free-standing (100) slab of polar orthorhombic (Pca21) ZrO2 with 6 cation layers, polar axis c, 1×2 cell, bare, doped with 2 Nd for Zr and 1 O vacancy per 51 Å² cell, dopants in the second cation layer
functional: r2SCAN on r2SCAN+rVV10 geometries
remark: not checked against measurements
neodymium dissolution energy (hexagonal Nd2O3 in, monoclinic ZrO2 out): 0.662 eV per Nd
Δ(E_vac,near − E_vac,far) on doping (faces near to and far from the dopants): -0.67 eV